Computed values

## reaction Ru(C6H6)(chd)* → Ru(cyclo[CH2CHCHCHCHCH])(C6H6)* + H* on Al-terminated RuAl(100) precovered with 16.1 H per nm², 1.61 nm² cell, chd: 1,3-cyclohexadiene
rev-vdW-DF2 results
remark: this method missed its lab check on clean surfaces' barriers; DFT didn't follow the whole path; it binds differently on the clean surface
change in apparent activation energy relative to the clean surface, both measured from the gas phase: 0.09 eV

## the reaction BH3* → BH2* + H* on Mo(321) precovered with 3.0 (CH3)3CN per nm², 1.67 nm² cell
r2SCAN+rVV10//rev-vdW-DF2 results
remark: the same calculation in rev-vdW-DF2 missed its lab check on clean surfaces' barriers; the layer has a lower arrangement that the search missed; counts from the reactant's rearranged layer; the search may have missed a lower arrangement of the layer; the clean surface's cell may differ in width
change in apparent activation energy relative to the clean surface, both measured from the gas phase: -0.27 eV

## reaction Ir(EtCp)(cod)* → Ir(cyclo[CCH2CH2CHCHCH2CH2CH])(EtCp)* + H* on Ir(211) precovered with 7.7 CO per nm², 1.82 nm² cell, cod: 1,5-cyclooctadiene
RPBE//rev-vdW-DF2 results
remark: the barrier may be too high, as the path starts above the reactants' lowest state; the clean surface was searched harder than the layer; it binds differently on the clean surface
change in apparent activation energy relative to the clean surface, both measured from the gas phase: 4.38 eV

## the reaction Ru(CH3)Cp(CO)2* → Ru(CH3)(CO)2* + (Cp)* on Ru(0001) precovered with 10.1 O per nm², 1.59 nm² cell
optB88-vdW//rev-vdW-DF2 results
remark: the same calculation in rev-vdW-DF2 missed its lab check on clean surfaces' barriers; DFT didn't follow the whole path; the clean surface's value is doubtful; it binds differently on the clean surface
change in apparent activation energy relative to the clean surface, both measured from the gas phase: 2.65 eV

## reaction Rh(EtCp)(cod)* → Rh(cod)* + (EtCp)* on Rh(211) precovered with 7.9 O per nm², 1.78 nm² cell, cod: 1,5-cyclooctadiene
r2SCAN+rVV10//rev-vdW-DF2 results
remark: the same calculation in rev-vdW-DF2 missed its lab check on clean surfaces' barriers; the slab's lower magnetic state isn't used; it binds differently on the clean surface
change in apparent activation energy relative to the clean surface, both measured from the gas phase: 2.46 eV

## reaction AlI3* → AlI2* + I* on Al-terminated θ-CuAl2(001) precovered with 1.1 iPr-amd per nm², 1.83 nm² cell, iPr-amd: N,N'-diisopropylacetamidinate
r2SCAN+rVV10//rev-vdW-DF2 results
remark: the same calculation in rev-vdW-DF2 missed its lab check on clean surfaces' barriers; the surface itself rearranges; the layer rearranges into a higher form than its reference, and a lower one may exist; the clean surface's value is doubtful; the clean surface's cell may differ in width
change in apparent activation energy relative to the clean surface, both measured from the gas phase: -0.15 eV

## the reaction Si2Cl6* → 2 SiCl3* on Co/Si-terminated CoSi(100) precovered with 3.4 CO per nm², 1.17 nm² cell
RPBE//rev-vdW-DF2 results
remark: only an estimate, as no saddle converged
change in apparent activation energy relative to the clean surface, both measured from the gas phase: 1.62 eV

## AlCl₃(ads) → AlCl₂(ads) + Cl(ads) on Al₃Ti(110) (Al termination, Br precoverage 8.6 nm⁻²), 1.4 nm² cell
RPBE//rev-vdW-DF2 results
remark: the layer has a lower arrangement that the search missed; the surface itself rearranges; the layer rearranges into a higher form than its reference, and a lower one may exist; may include a further rebuilding of the surface; only an estimate, as no saddle converged; it binds differently on the clean surface
change in apparent activation energy relative to the clean surface, both measured from the gas phase: 2.39 eV